DFT results

Bi8Al7Cr(BO3)16 (P1), (100) surface | DFT (r2SCAN) | γ_surf 0.98 J m⁻²
Ag16Hg7Sn8WSe32 (P1) | r2SCAN+rVV10 | net magnetic moment μ 0.00 μ_B/atom
orthorhombic BaMn2O3 (Immm, #71), (103) slab | DFT (r2SCAN) | γ_surf 0.89 J m⁻²
tetragonal Ga3NdPd (I-4m2, #119) | DFT (r2SCAN) | formation energy from the elements -0.76 eV/atom